DFT results

Formula	System	Theory	Remark	Result
hydroxylated α-cristobalite SiO2(101) (single silanols, 4.9 OH/nm²)	reaction O-B(OMe)2* + H2O → O-B(OH)(OMe)* + MeOH (co-reactant's ligand exchange; following O-H* + B(OMe)3 → O-B(OMe)2* + MeOH; the grafted B is bonded to one O of the surface), periodic cell with a 1.63 nm² cross section	r²SCAN+rVV10	-	zero-point correction to the activation barrier (from the adsorbed state) -0.12 eV; zero-point correction to the transition-state energy (relative to the separated reactants) 0.00 eV; zero-point correction to the adsorption energy before reaction 0.11 eV; zero-point correction to the reaction energy (from the separated reactants to the separated products) 0.06 eV
Ge(100)-2×1 with the dangling bond of every dimer atom saturated by one Br	etch step (*Ge)GeBr3 + HCl(g) → *GeH + GeBr3Cl(g) (HCl breaking the last Ge-Ge back bond; once the site has reacted with 2 Br2), periodic slab with a lateral area of 1.28 nm²	r²SCAN+rVV10	includes the strain of a crowded layer; other bonds change too; the saddle covers only a later part of the step	zero-point correction to the activation barrier (from the start of the path) -0.08 eV; zero-point correction to the transition-state energy (relative to the separated reactants) -0.06 eV
Si(100)-2×1 with the dangling bond of every dimer atom saturated by one H	etch step (*Si)2SiI2 + HI(g) → (*Si)SiI3 + *SiH (HI breaking the Si-Si back bond; once the site has reacted with 1 HI), periodic slab with a lateral area of 1.18 nm²	r²SCAN+rVV10	-	zero-point correction to the activation barrier (from the adsorbed state) -0.03 eV; zero-point correction to the transition-state energy (relative to the separated reactants) -0.01 eV; zero-point correction to the adsorption energy before reaction 0.02 eV; zero-point correction to the reaction energy (from the separated reactants to the product) 0.08 eV
monoclinic HfO2(-111) with hydroxyl coverages of 2.3 OH/nm² (terminal) and 2.3 OH/nm² (bridging)	reaction O-Co(C5H5)* + H2O → O-Co(OH)* + CpH (co-reactant's ligand exchange; following O-H* + CoCp2 → O-Co(C5H5)* + CpH; the grafted Co is bonded to two O of the surface), 1.31 nm² slab cell	r²SCAN+rVV10	-	zero-point correction to the activation barrier (from the adsorbed state) -0.12 eV; zero-point correction to the transition-state energy (relative to the separated reactants) -0.02 eV; zero-point correction to the adsorption energy before reaction 0.10 eV; zero-point correction to the reaction energy (from the separated reactants to the separated products) 0.03 eV